DFT results

NaCl-type BaO, sodium-for-barium substitution, at the allowed chemical potentials that minimize its formation energy by r2SCAN with HSE06 band edges → energy of formation for net charge +1 with the electron chemical potential at the VBM 1.06 eV, energy of formation for net charge 0 with the electron chemical potential at the VBM 1.20 eV, energy of formation for net charge -1 with the electron chemical potential at the VBM 1.55 eV